DFT results

Crystal	Space group	Theory	Remark	net magnetization [μB per atom]
Ni6BP2	P-62m	r2SCAN meta-GGA	-	0.00
V7CuAg8F48	C2/m	r2SCAN meta-GGA	the magnetic order is undecided	0.00
CdGe15F32	P1	r2SCAN+D4	-	0.00
B4As3P	Pmn2_1	r2SCAN+rVV10	-	0.00